Computed values

Formula & Symmetry & System & Method & Remark & Result \\
\hline
LiScTe2 & R-3m & - & r2SCAN & - & rigidity modulus 24 GPa; E 58 GPa \\
Zn$_{3}$Ga$_{2}$N$_{4}$ & P6$_{3}$/mmc & - & r2SCAN & - & density 6.24 g/cm3; E$_{hull}$ (compound itself excluded from the hull) 72 meV per atom; cohesive energy 3.48 eV per atom \\
TaMoB2 & P21/m & (210) surface & r2SCAN & on (210), next to B, Mo and Ta & activation barrier E$_{a}$ for N$_{2}$(ads) dissociation calculated with the r2SCAN functional 0.58 eV; final-state energy for N$_{2}$ dissociation onto adjacent sites (r2SCAN) -2.18 eV \\
Y$_{2}$HfO$_{5}$ & P$\bar{1}$ & - & HSE06 & - & calculated energy gap 5.70 eV \\
CsRbBa3IrTa3O13 & Cmcm & - & HSE06 & - & calculated energy gap 1.77 eV \\
Ni$_{7}$PtSi$_{8}$ & P$\bar{1}$ & - & r2SCAN & - & volume per atom 12.3 Å³ per atom \\
Mo4AgB4Sb & I-42m & - & PBEsol & - & rigidity modulus 83 GPa; E 219 GPa \\
Sc$_{16}$W$_{7}$O$_{46}$ & C2/m & - & r²SCAN+U & - & enthalpy of formation -3.17 eV per atom \\
Li$_{3}$Zn$_{4}$NbSe$_{4}$S$_{4}$(001) slab & P$\bar{4}$ & - & r2SCAN & - & surface energy σ 0.47 J/m2 \\
Zn$_{2}$Al$_{3}$Sb$_{3}$Te$_{2}$ & Imm2 & - & r²SCAN+rVV10 & - & enthalpy of formation -0.35 eV per atom \\
TlMoS2 & P63/mmc & face: (0 0 1) & r²SCAN+rVV10, with faces that a learned potential relaxed and DFT didn't & - & 5 nm particle formation energy from slabs optimized with a machine learning potential rather than DFT -0.576 eV per atom \\
kesterite Ag$_{2}$ZnSiSe$_{4}$ & - & - & r²SCAN+rVV10 & - & volume per atom 23.7 Å³ per atom \\
Y$_{2}$Ru$_{3}$Ir(10$\bar{1}$1) slab & R$\bar{3}$m & - & r2SCAN & - & surface energy σ 2.03 J/m2 \\
Cs9Rb10In(N3)20 & P1 & - & HSE06 & - & calculated band-gap energy (incl. SOC) 4.49 eV \\
Rb$_{4}$NiPtAs$_{4}$ & C2/m & - & HSE06 & - & volume per atom 30.4 Å³ per atom \\
Sc$_{2}$Ta$_{3}$C$_{5}$(31$\bar{2}$) slab & C2/m & - & r2SCAN & - & vacuum work function 3.80 eV \\